Simulation summary

We ran r²SCAN+rVV10 on a C atom occupying a Bi lattice site (C_Bi) in rhombohedral Bi2Se3 and found that its Q_Bader(C), q = +1 is -0.59 e.